Calculated properties

* TaNb3Ti2C6 (C2/m): MACE-MPA-0 (machine-learned potential) lowest optical-branch frequency at the BZ center (negative for an imaginary mode) 117.9 cm^-1
* Ga2O4V (Imma): DFT (PBEsol) DOS near EF (about ±0.4 eV) 0.359 states/eV per atom, maximum site-projected spin moment 1.936 Bohr magnetons